DFT results

amorphous phase of In-Ga-Zn-O with 2:1:3 cation stoichiometry, O atom (bonded to 1 In and 3 Zn at 1.93 to 2.11 Å), no defects, quench #3 by HSE06 on r2SCAN geometries (remark: such values missed their lab check; a learned potential made the glass) -> ¹⁷O C_Q 2.35 MHz